Within Boltzmann equation in r2SCAN, CuMg2GaSe4 [I-4, No. 82] (temperature: 300) is found to have a mean lattice thermal conductivity at 300 K by the Boltzmann equation in r2SCAN of 6.50 W/(m K), a lattice thermal conductivity in its worst direction at 300 K by the Boltzmann equation in r2SCAN of 6.30 W/(m K), a ratio of the best direction's lattice thermal conductivity to the worst's at 300 K by the Boltzmann equation in r2SCAN of 1.05, a mean width of the phonons, as a share of their frequency, at 300 K by the Boltzmann equation in r2SCAN of 1.36 % and a share of the lattice thermal conductivity that is tunnelling between modes at 300 K by the Boltzmann equation in r2SCAN of 1.53 %.

Within Boltzmann equation in r2SCAN, chalcopyrite CuGaSe2 (temperature: 300) is found to have a mean lattice thermal conductivity at 300 K by the Boltzmann equation in r2SCAN of 8.25 W/(m K), a lattice thermal conductivity in its worst direction at 300 K by the Boltzmann equation in r2SCAN of 8.02 W/(m K), a ratio of the best direction's lattice thermal conductivity to the worst's at 300 K by the Boltzmann equation in r2SCAN of 1.09, a mean width of the phonons, as a share of their frequency, at 300 K by the Boltzmann equation in r2SCAN of 1.68 % and a share of the lattice thermal conductivity that is tunnelling between modes at 300 K by the Boltzmann equation in r2SCAN of 1.63 %.

Hf2ZrN4 [C2/m, No. 12] (temperature: 300) was studied in Boltzmann equation in r2SCAN, where its mean lattice thermal conductivity at 300 K by the Boltzmann equation in r2SCAN equals 12.31 W/(m K), its lattice thermal conductivity in its worst direction at 300 K by the Boltzmann equation in r2SCAN equals 9.15 W/(m K), its ratio of the best direction's lattice thermal conductivity to the worst's at 300 K by the Boltzmann equation in r2SCAN equals 1.83, its mean width of the phonons, as a share of their frequency, at 300 K by the Boltzmann equation in r2SCAN equals 1.64 % and its share of the lattice thermal conductivity that is tunnelling between modes at 300 K by the Boltzmann equation in r2SCAN equals 2.31 %.

Within Boltzmann equation in r2SCAN, Cu2ZnSiTe4 [I-4] (temperature: 300) is found to have a mean lattice thermal conductivity at 300 K by the Boltzmann equation in r2SCAN of 7.89 W/(m K), a lattice thermal conductivity in its worst direction at 300 K by the Boltzmann equation in r2SCAN of 7.82 W/(m K), a ratio of the best direction's lattice thermal conductivity to the worst's at 300 K by the Boltzmann equation in r2SCAN of 1.01 and a mean width of the phonons, as a share of their frequency, in r2SCAN at 300 K of 1.1 %.

Cu2SnSe2S [Cc, No. 9] (temperature: 300) was studied in Boltzmann equation in r2SCAN (remark: without scattering by electrons), where its mean lattice thermal conductivity at 300 K by the Boltzmann equation in r2SCAN equals 6.30 W/(m K), its lattice thermal conductivity in r2SCAN at 300 K in the worst direction equals 6.03 W/(m K) and its ratio of the lattice thermal conductivity in r2SCAN at 300 K in the best direction to that in the worst equals 1.11.

LuWN2 [P-1, No. 2] (temperature: 300, grain: 20) was studied in Boltzmann equation in r2SCAN+rVV10, where its mean lattice thermal conductivity at 300 K by the Boltzmann equation in r2SCAN equals 15.74 W/(m K), its lattice thermal conductivity in its worst direction at 300 K by the Boltzmann equation in r2SCAN equals 13.49 W/(m K), its ratio of the best direction's lattice thermal conductivity to the worst's at 300 K by the Boltzmann equation in r2SCAN equals 1.34, its mean width of the phonons, as a share of their frequency, at 300 K by the Boltzmann equation in r2SCAN equals 0.77 %, its share of the lattice thermal conductivity that is tunnelling between modes at 300 K by the Boltzmann equation in r2SCAN equals 1.12 % and its mean lattice thermal conductivity in r2SCAN with dispersion forces at 300 K in grains of 20 nm equals 4.7 W/(m K).

CdInPSe [Pmn21, No. 31] (temperature: 300) was studied in Boltzmann equation in r2SCAN+rVV10, where its mean lattice thermal conductivity at 300 K by the Boltzmann equation in r2SCAN equals 7.49 W/(m K), its lattice thermal conductivity in r2SCAN with dispersion forces at 300 K in the worst direction equals 6.03 W/(m K), its ratio of the lattice thermal conductivity in r2SCAN with dispersion forces at 300 K in the best direction to that in the worst equals 1.45, its mean width of the phonons, as a share of their frequency, in r2SCAN with dispersion forces at 300 K equals 1.5 % and its share of the lattice thermal conductivity that is tunnelling between modes at 300 K by the Boltzmann equation in r2SCAN equals 1.10 %.

Within Boltzmann equation in r2SCAN, Ba6Ga2O8(O2) [I4/m, No. 87] (temperature: 300) is found to have a mean lattice thermal conductivity at 300 K by the Boltzmann equation in r2SCAN of 1.62 W/(m K), a lattice thermal conductivity in its worst direction at 300 K by the Boltzmann equation in r2SCAN of 1.56 W/(m K), a ratio of the best direction's lattice thermal conductivity to the worst's at 300 K by the Boltzmann equation in r2SCAN of 1.11, a mean width of the phonons, as a share of their frequency, in r2SCAN at 300 K of 4.0 % and a share of the lattice thermal conductivity that is tunnelling between modes in r2SCAN at 300 K of 19.24 %.

Within Boltzmann equation in r2SCAN, AgCuZnSnTe4 [I-4, No. 82] (temperature: 300) is found to have a mean lattice thermal conductivity at 300 K by the Boltzmann equation in r2SCAN of 3.47 W/(m K), a lattice thermal conductivity in r2SCAN at 300 K in the worst direction of 3.34 W/(m K), a ratio of the lattice thermal conductivity in r2SCAN at 300 K in the best direction to that in the worst of 1.06, a mean width of the phonons, as a share of their frequency, in r2SCAN at 300 K of 2.4 % and a share of the lattice thermal conductivity that is tunnelling between modes at 300 K by the Boltzmann equation in r2SCAN of 2.18 %.

Ag2CdZn3Ga2S8 [P-4, No. 81] (temperature: 300) was studied in Boltzmann equation in r2SCAN+rVV10, where its mean lattice thermal conductivity at 300 K by the Boltzmann equation in r2SCAN equals 3.04 W/(m K), its lattice thermal conductivity in its worst direction at 300 K by the Boltzmann equation in r2SCAN equals 2.41 W/(m K), its ratio of the best direction's lattice thermal conductivity to the worst's at 300 K by the Boltzmann equation in r2SCAN equals 1.40, its mean width of the phonons, as a share of their frequency, in r2SCAN with dispersion forces at 300 K equals 1.7 % and its share of the lattice thermal conductivity that is tunnelling between modes in r2SCAN with dispersion forces at 300 K equals 4.34 %.

Mg3SeS2 [P-3m1, No. 164] (temperature: 300) was studied in Boltzmann equation in r2SCAN, where its mean lattice thermal conductivity at 300 K by the Boltzmann equation in r2SCAN equals 5.71 W/(m K), its lattice thermal conductivity in its worst direction at 300 K by the Boltzmann equation in r2SCAN equals 5.12 W/(m K), its ratio of the best direction's lattice thermal conductivity to the worst's at 300 K by the Boltzmann equation in r2SCAN equals 1.17, its mean width of the phonons, as a share of their frequency, at 300 K by the Boltzmann equation in r2SCAN equals 1.90 % and its share of the lattice thermal conductivity that is tunnelling between modes at 300 K by the Boltzmann equation in r2SCAN equals 5.17 %.

Within Boltzmann equation in r2SCAN+rVV10, Mg3ZnSe4 [Pmn21, No. 31] (temperature: 300) is found to have a mean lattice thermal conductivity at 300 K by the Boltzmann equation in r2SCAN of 11.69 W/(m K), a lattice thermal conductivity in its worst direction at 300 K by the Boltzmann equation in r2SCAN of 11.48 W/(m K), a ratio of the best direction's lattice thermal conductivity to the worst's at 300 K by the Boltzmann equation in r2SCAN of 1.04, a mean width of the phonons, as a share of their frequency, in r2SCAN with dispersion forces at 300 K of 0.8 % and a share of the lattice thermal conductivity that is tunnelling between modes at 300 K by the Boltzmann equation in r2SCAN of 1.13 %.